Calculated properties

GaB2As3 [P3m1] was studied in GGA-PBEsol, where its lattice constant a equals 3.572 Å and its unit-cell edge length c equals 8.964 Å.

trigonal Ga3InSe3Te [No. 156] was studied in PBE+D3(BJ), where its lattice constant a equals 7.842 Å and its unit-cell edge length c equals 16.21 Å.